crystal & space group & case & method & result \\
\hline
Nb5Mo & P4/mmm & - & LDA (VWN) & density of states within about 0.2 eV of the Fermi energy 1.187 states/eV per atom \\
Ge$_5$Si$_2$C & #156 & - & LAK & density of states within about 0.2 eV of the Fermi energy 0.058 states/eV per atom \\
MnNi$_2$Al & #225 & - & HISS & density of states within about 0.2 eV of the Fermi energy 0.104 states/eV per atom; near-E$_F$ spin polarization 94.11 %; highest spin moment of any atom 4.218 μ_B \\
WRu3N4 & Pmm2 & - & mBEEF & density of states within about 0.2 eV of the Fermi energy 0.584 states/eV per atom \\
SrCd$_2$Bi$_2$ & #12 & at the lattice parameters of SrZn$_2$Bi$_2$ & PBEsol & density of states within about 0.2 eV of the Fermi energy 0.027 states/eV per atom \\
TaRu$_3$Si$_2$ & #123 & - & rev-vdW-DF2 & density of states within about 0.2 eV of the Fermi energy 0.555 states/eV per atom \\
AgCuGa2 & I-4m2 & - & PBEsol & density of states within about 0.2 eV of the Fermi energy 0.345 states/eV per atom; mean Fermi velocity ⟨v$_F$⟩ 10.17 10⁵ m/s; elastic stiffness c11 133.0 GPa; elastic stiffness c12 95.05 GPa; elastic stiffness c13 79.10 GPa; elastic stiffness c33 148.0 GPa \\
ZrV4W & F-43m & at 3 GPa & OFR2 & density of states within about 0.2 eV of the Fermi energy 1.436 states/eV per atom \\